First-principles data

| Crystal | Method | Remark | Result |
|---|---|---|---|
| SrZrN2 (10-14) with a Tb (10-11) overlayer | r2SCAN+rVV10 | this method failed a lab check: work of separation | work of separation 1.82 J/m² |
| BaHfN2 (001) with a Cu2ZnGeTe4 (001) overlayer | r2SCAN+rVV10 | - | work of separation 1.39 J/m²; d_min (film–substrate) 1.87 Å; interfacial dipole energy 3.25 eV |
| HfSe3 (001) with a NbRuSb (110) overlayer | r2SCAN+rVV10 | - | work of separation 1.23 J/m²; d_min (film–substrate) 2.56 Å; interfacial dipole energy -0.47 eV |
| InSb (110) with an YGa2 (10-11) overlayer | r2SCAN+rVV10 | this method failed a lab check: work of separation | work of separation 1.17 J/m² |
| I4/mmm Pa(101) on Pm-3m TiRu(100) | r2SCAN+rVV10 | - | work of separation 5.33 J/m²; d_min (film–substrate) 2.70 Å; ΔΦ (Pa relative to TiRu) -0.35 eV |
| Cu(111) on TaSi2(0001) (C40 structure) | r2SCAN+rVV10 | - | work of separation 3.43 J/m²; work of adhesion (capped at twice the metal surface energy) 3.43 J/m²; angle of contact 32 degrees; metal–substrate distance 1.93 Å |
| BaSiN2 (010) with a La2Zr2O7 (110) overlayer | r2SCAN+rVV10 | - | work of separation 0.72 J/m²; d_min (film–substrate) 2.38 Å; interfacial dipole energy 1.40 eV |
| R-3m As(0001) on Cmcm Fe3Al2Si4(010) | r2SCAN+rVV10 | - | work of separation 1.96 J/m²; d_min (film–substrate) 2.30 Å; ΔΦ (As relative to Fe3Al2Si4) 0.38 eV |
| NaBr (100) with a cubic GeTe (100) overlayer | r2SCAN+rVV10 | - | work of separation 0.37 J/m²; d_min (film–substrate) 3.26 Å; interfacial dipole energy 0.39 eV |
| PbClF (001) with an Ar (100) overlayer | r2SCAN+rVV10 | - | work of separation 0.10 J/m²; d_min (film–substrate) 3.70 Å; interfacial dipole energy -0.10 eV |
| Fm-3m CaF2(111) on Pnma TlAgTe(001) | r2SCAN+rVV10 | - | work of separation 0.23 J/m²; d_min (film–substrate) 2.83 Å; interfacial dipole energy 0.02 eV |
| cubic LaAlO3 (100) with a CuMnAs (001) overlayer | r2SCAN+rVV10 | this method failed a lab check: work of separation | work of separation 2.01 J/m² |